Calculated properties

AuAlS2 (No. 166), (11-20) surface, d_slab = 12.3 Å by HSE06 -> ionization potential 6.53 eV